Simulation summary

- MgSiO3 [Pbca], (021) slab: r2SCAN ionisation energy 7.30 eV
- CuInSnSe4 [I-4], (100) surface: r²SCAN+rVV10 ionisation energy 5.66 eV
- CdI2-type MnI2, (0001) slab: r²SCAN+rVV10 ionisation energy 6.08 eV
- BaCu2Se2 [I4/mmm], (103) surface: r2SCAN ionisation energy 3.71 eV